Computed values

When C8H6N2O2S4 (space group P-1, no. 2) (under 0.5 GPa pressure) is calculated with optB86b-vdW, the hole effective mass (harmonic mean over directions) is 0.826 m_0.

We ran MS1 on BaRuO4 (space group I41/a, no. 88) (remark: not the ground state) and found that its hole effective mass (harmonic mean over directions) is 3.457 m_0 and its largest on-site spin moment is 1.068 μ_B.

When Sn3Bi6Te11Se (space group Cm, no. 8) is calculated with r²SCAN+rVV10, the hole effective mass (harmonic mean over directions) is 0.187 m_0.

We ran rSCAN on SrSiO3 (space group Pm-3m) (-0.5% biaxial strain in the (001) plane) (remark: doubtful) and found that its hole effective mass (harmonic mean over directions) is 0.915 m_0.

When TaNO (space group C2/m, no. 12) (+1.5% [100]/[010] shear strain) is calculated with DFT (PBEsol) (remark: doubtful), the hole effective mass (harmonic mean over directions) is 1.057 m_0.

When C14H8S2 (space group P21/c, no. 14) (under 4 GPa pressure) is calculated with r²SCAN+D3(BJ), the hole effective mass (harmonic mean over directions) is 1.541 m_0.

We ran DFT (r2SCAN) on Cu4CdHgCl8 (space group Amm2, no. 38) (same cell size and shape as Cu4CdHgBr8) and found that its hole effective mass (harmonic mean over directions) is 1.203 m_0.

When NOBrF4 (space group I4cm) (at 1 GPa) is calculated with AK13 (remark: doubtful), the hole effective mass (harmonic mean over directions) is 7.326 m_0.

When Sr3V2O8 (space group R-3m) (+2% biaxial strain in the (10-10) plane) is calculated with DFT (PBEsol), the hole effective mass (harmonic mean over directions) is 1.927 m_0, the strain energy Es is 5.290 meV/atom and the average in-plane stress (tensile positive) is 3.080 GPa.

When NaLuAg2Cl6 (space group R3, no. 146) (under 6 GPa pressure) is calculated with DFT (r2SCAN) (remark: doubtful), the hole effective mass (harmonic mean over directions) is 2.750 m_0.

We ran LAK on C5H13Cl3N2Mg (space group P21, no. 4) and found that its hole effective mass (harmonic mean over directions) is 5.211 m_0.

When AsAl4B3N8 (space group P3m1, no. 156) is calculated with rev-vdW-DF2, the hole effective mass (harmonic mean over directions) is 8.742 m_0.